Calculated properties

When holes in tetragonal zirconium oxysulfide is calculated with r2SCAN + SOC, the Seebeck coefficient α for a doping density of 1e+18/cm³ at 600 K is 580 μV/K, the Seebeck coefficient α for a doping density of 1e+19/cm³ at 600 K is 385 μV/K, the Seebeck coefficient α for a doping density of 1e+20/cm³ at 600 K is 205 μV/K and the Seebeck coefficient α for a doping density of 1e+21/cm³ at 600 K is 69 μV/K.
When holes in Ba2CaSnTe4 in P2/m, monoclinic is calculated with r2SCAN + SOC, the Seebeck coefficient α for a doping density of 1e+18/cm³ at 600 K is 690 μV/K, the Seebeck coefficient α for a doping density of 1e+19/cm³ at 600 K is 492 μV/K, the Seebeck coefficient α for a doping density of 1e+20/cm³ at 600 K is 301 μV/K and the Seebeck coefficient α for a doping density of 1e+21/cm³ at 600 K is 123 μV/K.
We ran r2SCAN + SOC on holes in Ga2TeS4 in I4/m, tetragonal and found that its Seebeck coefficient α for a doping density of 1e+18/cm³ at 600 K is 663 μV/K, its Seebeck coefficient α for a doping density of 1e+19/cm³ at 600 K is 466 μV/K, its Seebeck coefficient α for a doping density of 1e+20/cm³ at 600 K is 274 μV/K and its Seebeck coefficient α for a doping density of 1e+21/cm³ at 600 K is 120 μV/K.
We ran r2SCAN + SOC on electrons in ZnC4N2H4I2 in P2_1/m, monoclinic and found that its Seebeck coefficient α for a doping density of 1e+18/cm³ at 600 K is -735 μV/K, its Seebeck coefficient α for a doping density of 1e+19/cm³ at 600 K is -537 μV/K, its Seebeck coefficient α for a doping density of 1e+20/cm³ at 600 K is -338 μV/K and its Seebeck coefficient α for a doping density of 1e+21/cm³ at 600 K is -138 μV/K.
We ran r2SCAN + SOC on holes in Mg3TiO2(BO3)2 in Pmc2_1, orthorhombic (remark: The holes are so heavy that they may hop rather than move in bands, which the calculation assumes) and found that its Seebeck coefficient α for a doping density of 1e+18/cm³ at 600 K is 838 μV/K, its Seebeck coefficient α for a doping density of 1e+19/cm³ at 600 K is 640 μV/K, its Seebeck coefficient α for a doping density of 1e+20/cm³ at 600 K is 442 μV/K and its Seebeck coefficient α for a doping density of 1e+21/cm³ at 600 K is 241 μV/K.
When holes in Ag2GeS3 in Imm2, orthorhombic is calculated with r2SCAN + SOC (remark: The undoped crystal's own electrons and holes change the coefficient by 10 μV/K or more up to 10¹⁹ per cm³ at 300 K, up to 10²⁰ at 600 K and up to 10²⁰ at 900 K, and the second set's often at heavier doping and lower temperature too. Those values, of which some even have their sign reversed, hang on the gap, and on giving electrons and holes the same relaxation time. r2SCAN usually makes a gap too narrow. HSE06 gives these bands a gap of 0.80 eV), the Seebeck coefficient α for a doping density of 1e+18/cm³ at 600 K is -98 μV/K, the Seebeck coefficient α for a doping density of 1e+19/cm³ at 600 K is 45 μV/K, the Seebeck coefficient α for a doping density of 1e+20/cm³ at 600 K is 232 μV/K and the Seebeck coefficient α for a doping density of 1e+21/cm³ at 600 K is 67 μV/K.
We ran r2SCAN + SOC on electrons in AgCu2TaSe4 in P-42m and found that its Seebeck coefficient α for a doping density of 1e+18/cm³ at 600 K is -665 μV/K, its Seebeck coefficient α for a doping density of 1e+19/cm³ at 600 K is -468 μV/K, its Seebeck coefficient α for a doping density of 1e+20/cm³ at 600 K is -279 μV/K and its Seebeck coefficient α for a doping density of 1e+21/cm³ at 600 K is -118 μV/K.
When holes in LiSO3F in C2/m is calculated with HSE06 + SOC (remark: The holes are so heavy that they may hop rather than move in bands, which the calculation assumes), the Seebeck coefficient α for a doping density of 1e+18/cm³ at 600 K is 808 μV/K, the Seebeck coefficient α for a doping density of 1e+19/cm³ at 600 K is 610 μV/K, the Seebeck coefficient α for a doping density of 1e+20/cm³ at 600 K is 411 μV/K and the Seebeck coefficient α for a doping density of 1e+21/cm³ at 600 K is 215 μV/K.
We ran HSE06 + SOC on holes in RbZn(HSeO3)2Br in P2/c and found that its Seebeck coefficient α for a doping density of 1e+18/cm³ at 600 K is 725 μV/K, its Seebeck coefficient α for a doping density of 1e+19/cm³ at 600 K is 527 μV/K, its Seebeck coefficient α for a doping density of 1e+20/cm³ at 600 K is 328 μV/K and its Seebeck coefficient α for a doping density of 1e+21/cm³ at 600 K is 127 μV/K.
We ran r2SCAN + SOC on holes in Ca4Sb2S in I-42d, tetragonal and found that its Seebeck coefficient α for a doping density of 1e+18/cm³ at 600 K is 506 μV/K, its Seebeck coefficient α for a doping density of 1e+19/cm³ at 600 K is 313 μV/K, its Seebeck coefficient α for a doping density of 1e+20/cm³ at 600 K is 156 μV/K and its Seebeck coefficient α for a doping density of 1e+21/cm³ at 600 K is 56 μV/K.
When electrons in Zr2ON2 in P1 is calculated with r2SCAN + SOC, the Seebeck coefficient α for a doping density of 1e+18/cm³ at 600 K is -539 μV/K, the Seebeck coefficient α for a doping density of 1e+19/cm³ at 600 K is -342 μV/K, the Seebeck coefficient α for a doping density of 1e+20/cm³ at 600 K is -160 μV/K and the Seebeck coefficient α for a doping density of 1e+21/cm³ at 600 K is -35 μV/K.
When holes in alpha-NaVO3 in C2/c is calculated with HSE06 + SOC (remark: The holes are so heavy that they may hop rather than move in bands, which the calculation assumes), the Seebeck coefficient α for a doping density of 1e+18/cm³ at 600 K is 826 μV/K, the Seebeck coefficient α for a doping density of 1e+19/cm³ at 600 K is 628 μV/K, the Seebeck coefficient α for a doping density of 1e+20/cm³ at 600 K is 429 μV/K and the Seebeck coefficient α for a doping density of 1e+21/cm³ at 600 K is 232 μV/K.
When electrons in rubidium tetrafluoroborate in Pnma, orthorhombic is calculated with HSE06 + SOC, the Seebeck coefficient α for a doping density of 1e+18/cm³ at 600 K is -510 μV/K, the Seebeck coefficient α for a doping density of 1e+19/cm³ at 600 K is -314 μV/K and the Seebeck coefficient α for a doping density of 1e+20/cm³ at 600 K is -136 μV/K.
We ran r2SCAN + SOC on holes in α-lithia and found that its Seebeck coefficient α for a doping density of 1e+18/cm³ at 600 K is 829 μV/K, its Seebeck coefficient α for a doping density of 1e+19/cm³ at 600 K is 631 μV/K, its Seebeck coefficient α for a doping density of 1e+20/cm³ at 600 K is 433 μV/K and its Seebeck coefficient α for a doping density of 1e+21/cm³ at 600 K is 240 μV/K.
When electrons in SrP3 in C2/m, monoclinic is calculated with r2SCAN + SOC (remark: The undoped crystal's own electrons and holes change the coefficient by 10 μV/K or more up to 10¹⁹ per cm³ at 300 K, up to 10¹⁹ at 600 K and up to 10²⁰ at 900 K, and the second set's often at heavier doping and lower temperature too. Those values, of which some even have their sign reversed, hang on the gap, and on giving electrons and holes the same relaxation time. r2SCAN can close a real gap. HSE06 gives these bands a gap of 0.31 eV), the Seebeck coefficient α for a doping density of 1e+18/cm³ at 600 K is 21 μV/K, the Seebeck coefficient α for a doping density of 1e+19/cm³ at 600 K is -41 μV/K and the Seebeck coefficient α for a doping density of 1e+20/cm³ at 600 K is -113 μV/K.
We ran HSE06 + SOC on holes in ZnSeO3 in Pnma and found that its Seebeck coefficient α for a doping density of 1e+18/cm³ at 600 K is 750 μV/K, its Seebeck coefficient α for a doping density of 1e+19/cm³ at 600 K is 552 μV/K, its Seebeck coefficient α for a doping density of 1e+20/cm³ at 600 K is 355 μV/K and its Seebeck coefficient α for a doping density of 1e+21/cm³ at 600 K is 173 μV/K.
When electrons in Ag3Ga(PO4)2 in C2/m, monoclinic is calculated with r2SCAN + SOC, the Seebeck coefficient α for a doping density of 1e+18/cm³ at 600 K is -497 μV/K, the Seebeck coefficient α for a doping density of 1e+19/cm³ at 600 K is -302 μV/K and the Seebeck coefficient α for a doping density of 1e+20/cm³ at 600 K is -127 μV/K.
When electrons in germanium monoselenide in R-3m, rhombohedral is calculated with HSE06 + SOC, the Seebeck coefficient α for a doping density of 1e+18/cm³ at 600 K is -123 μV/K, the Seebeck coefficient α for a doping density of 1e+19/cm³ at 600 K is -210 μV/K, the Seebeck coefficient α for a doping density of 1e+20/cm³ at 600 K is -216 μV/K and the Seebeck coefficient α for a doping density of 1e+21/cm³ at 600 K is -75 μV/K.
When holes in γ-lithium orthothiophosphate is calculated with HSE06 + SOC, the Seebeck coefficient α for a doping density of 1e+18/cm³ at 600 K is 720 μV/K, the Seebeck coefficient α for a doping density of 1e+19/cm³ at 600 K is 522 μV/K, the Seebeck coefficient α for a doping density of 1e+20/cm³ at 600 K is 329 μV/K and the Seebeck coefficient α for a doping density of 1e+21/cm³ at 600 K is 161 μV/K.
We ran r2SCAN + SOC on holes in calcium titanate-type magnesium aluminum oxide and found that its Seebeck coefficient α for a doping density of 1e+18/cm³ at 600 K is 780 μV/K, its Seebeck coefficient α for a doping density of 1e+19/cm³ at 600 K is 582 μV/K, its Seebeck coefficient α for a doping density of 1e+20/cm³ at 600 K is 385 μV/K and its Seebeck coefficient α for a doping density of 1e+21/cm³ at 600 K is 199 μV/K.
When holes in La2Bi4O9 in C2, monoclinic is calculated with r2SCAN + SOC, the Seebeck coefficient α for a doping density of 1e+18/cm³ at 600 K is 696 μV/K, the Seebeck coefficient α for a doping density of 1e+19/cm³ at 600 K is 497 μV/K, the Seebeck coefficient α for a doping density of 1e+20/cm³ at 600 K is 299 μV/K and the Seebeck coefficient α for a doping density of 1e+21/cm³ at 600 K is 94 μV/K.
We ran r2SCAN + SOC on holes in bismuth niobate in Cmc2_1, orthorhombic and found that its Seebeck coefficient α for a doping density of 1e+18/cm³ at 600 K is 780 μV/K, its Seebeck coefficient α for a doping density of 1e+19/cm³ at 600 K is 582 μV/K, its Seebeck coefficient α for a doping density of 1e+20/cm³ at 600 K is 385 μV/K and its Seebeck coefficient α for a doping density of 1e+21/cm³ at 600 K is 201 μV/K.
When holes in Ba(SCN)Cl in P21/m is calculated with r2SCAN + SOC, the Seebeck coefficient α for a doping density of 1e+18/cm³ at 600 K is 781 μV/K, the Seebeck coefficient α for a doping density of 1e+19/cm³ at 600 K is 583 μV/K, the Seebeck coefficient α for a doping density of 1e+20/cm³ at 600 K is 386 μV/K and the Seebeck coefficient α for a doping density of 1e+21/cm³ at 600 K is 196 μV/K.
We ran r2SCAN + SOC on holes in BaGa2B2O7 in Cmcm, orthorhombic and found that its Seebeck coefficient α for a doping density of 1e+18/cm³ at 600 K is 797 μV/K, its Seebeck coefficient α for a doping density of 1e+19/cm³ at 600 K is 599 μV/K, its Seebeck coefficient α for a doping density of 1e+20/cm³ at 600 K is 400 μV/K and its Seebeck coefficient α for a doping density of 1e+21/cm³ at 600 K is 202 μV/K.
When electrons in Mg6TiO8 in Fm-3m, cubic is calculated with HSE06 + SOC, the Seebeck coefficient α for a doping density of 1e+18/cm³ at 600 K is -844 μV/K, the Seebeck coefficient α for a doping density of 1e+19/cm³ at 600 K is -646 μV/K, the Seebeck coefficient α for a doping density of 1e+20/cm³ at 600 K is -447 μV/K and the Seebeck coefficient α for a doping density of 1e+21/cm³ at 600 K is -248 μV/K.
We ran r2SCAN + SOC on holes in ordered GeTe0.8Se0.2 in C2/m, monoclinic (remark: The undoped crystal's own electrons and holes change the coefficient by 10 μV/K or more up to 10¹⁸ per cm³ at 300 K, up to 10¹⁹ at 600 K and up to 10²⁰ at 900 K, and the second set's often at heavier doping and lower temperature too. Those values hang on the gap, and on giving electrons and holes the same relaxation time. r2SCAN usually makes a gap too narrow. HSE06 gives these bands a gap of 0.28 eV) and found that its Seebeck coefficient α for a doping density of 1e+18/cm³ at 600 K is 89 μV/K, its Seebeck coefficient α for a doping density of 1e+19/cm³ at 600 K is 158 μV/K, its Seebeck coefficient α for a doping density of 1e+20/cm³ at 600 K is 138 μV/K and its Seebeck coefficient α for a doping density of 1e+21/cm³ at 600 K is 65 μV/K.
We ran HSE06 + SOC on holes in Hg3AsS4Cl in P6_3mc, hexagonal and found that its Seebeck coefficient α for a doping density of 1e+18/cm³ at 600 K is 708 μV/K, its Seebeck coefficient α for a doping density of 1e+19/cm³ at 600 K is 509 μV/K, its Seebeck coefficient α for a doping density of 1e+20/cm³ at 600 K is 310 μV/K and its Seebeck coefficient α for a doping density of 1e+21/cm³ at 600 K is 107 μV/K.
When holes in GaAlN2 in I-42d is calculated with HSE06 + SOC, the Seebeck coefficient α for a doping density of 1e+18/cm³ at 600 K is 764 μV/K, the Seebeck coefficient α for a doping density of 1e+19/cm³ at 600 K is 566 μV/K, the Seebeck coefficient α for a doping density of 1e+20/cm³ at 600 K is 369 μV/K and the Seebeck coefficient α for a doping density of 1e+21/cm³ at 600 K is 182 μV/K.
When holes in ordered CdTe0.25Se0.75 in P-43m, cubic is calculated with r2SCAN + SOC (remark: The undoped crystal's own electrons and holes change the coefficient by 10 μV/K or more up to 10¹⁸ per cm³ at 900 K, and the second set's often at heavier doping and lower temperature too. Those values hang on the gap, and on giving electrons and holes the same relaxation time. r2SCAN usually makes a gap too narrow. HSE06 gives these bands a gap of 1.21 eV), the Seebeck coefficient α for a doping density of 1e+18/cm³ at 600 K is 597 μV/K, the Seebeck coefficient α for a doping density of 1e+19/cm³ at 600 K is 400 μV/K, the Seebeck coefficient α for a doping density of 1e+20/cm³ at 600 K is 213 μV/K and the Seebeck coefficient α for a doping density of 1e+21/cm³ at 600 K is 84 μV/K.
We ran r2SCAN + SOC on electrons in antiferroelectric NaCN in Pmmn and found that its Seebeck coefficient α for a doping density of 1e+18/cm³ at 600 K is -813 μV/K, its Seebeck coefficient α for a doping density of 1e+19/cm³ at 600 K is -614 μV/K, its Seebeck coefficient α for a doping density of 1e+20/cm³ at 600 K is -416 μV/K and its Seebeck coefficient α for a doping density of 1e+21/cm³ at 600 K is -218 μV/K.
We ran HSE06 + SOC on holes in RhSnS in P2_1/c, monoclinic and found that its Seebeck coefficient α for a doping density of 1e+18/cm³ at 600 K is 416 μV/K, its Seebeck coefficient α for a doping density of 1e+19/cm³ at 600 K is 397 μV/K, its Seebeck coefficient α for a doping density of 1e+20/cm³ at 600 K is 216 μV/K and its Seebeck coefficient α for a doping density of 1e+21/cm³ at 600 K is 75 μV/K.
We ran HSE06 + SOC on holes in Ge2SiS6 in Ibam, orthorhombic and found that its Seebeck coefficient α for a doping density of 1e+18/cm³ at 600 K is 667 μV/K, its Seebeck coefficient α for a doping density of 1e+19/cm³ at 600 K is 469 μV/K, its Seebeck coefficient α for a doping density of 1e+20/cm³ at 600 K is 275 μV/K and its Seebeck coefficient α for a doping density of 1e+21/cm³ at 600 K is 102 μV/K.